Computed values

r2SCAN+rVV10 with HSE06 band edges gives a face-centered cubic Al(110) contact to orthorhombic Au2O3(110) (remark: this method failed a lab check: a barrier's change between two metals on one substrate) an electron barrier of 0.873 eV and a hole barrier of 1.63 eV. r2SCAN+rVV10 with HSE06 band edges gives a face-centered cubic Pd(111) contact to rhombohedral ZnSnF6(01-12) (remark: this method failed a lab check: a barrier's change between two metals on one substrate) an electron barrier of 0.359 eV and a hole barrier of 5.97 eV. r2SCAN+rVV10 with HSE06 band edges predicts that a tetragonal Ti5Te4(110) contact to tetragonal BaSe3(001) (remark: this method failed a lab check: a barrier's change between two metals on one substrate) has an electron barrier of 0.420 eV and a hole barrier of 1.44 eV. r2SCAN+rVV10 with HSE06 band edges predicts that a cubic Laves phase YRh2(100) contact to double perovskite Ca3WO6(010) (remark: this method failed a lab check: a barrier's change between two metals on one substrate) has an electron barrier of 1.16 eV and a hole barrier of 3.46 eV. r2SCAN+rVV10 with HSE06 band edges predicts that a C49 ZrSi2(021) contact to hexagonal SrCuAs(11-20), lattice match 3 (remark: this method failed a lab check: a barrier's change between two metals on one substrate) has an electron barrier of 0.281 eV and a hole barrier of 0.243 eV. r2SCAN+rVV10 with HSE06 band edges gives monolayer SnSe2 on ZrTe2 (remark: this method failed a lab check: a barrier's change between two contacts, against spectra) an electron barrier of 0.222 eV and a hole barrier of 1.21 eV. r2SCAN+rVV10 with HSE06 band edges predicts that a tetragonal CuMnAs(100) contact to orthorhombic Ag3PS4(010) (remark: this method failed a lab check: a barrier's change between two metals on one substrate) has an electron barrier of 1.20 eV and a hole barrier of 1.10 eV. r2SCAN+rVV10 with HSE06 band edges gives a body-centered cubic Ta(110) contact to orthorhombic La2TiO5(001), lattice match 2 (remark: this method failed a lab check: a barrier's change between two metals on one substrate) an electron barrier of 1.08 eV and a hole barrier of 4.01 eV.